First-principles data

At the PET-MAD-S 1.6 (machine-learned potential) level, a neutral Li interstitial in Al7Te10 (R32) (34-atom cell, Te-rich) shows an E_form of -1.58 eV. At the optB86b-vdW level, the V(Ga)× defect (site 1 of 3) in ordered In₀.₆₂₅Ga₀.₃₇₅Se₀.₆₂₅S₀.₃₇₅ (P1, #1) (32-atom cell, from the pure elements) (remark: doubtful: it includes the strain energy of another functional's geometry) shows an E_form of 2.52 eV.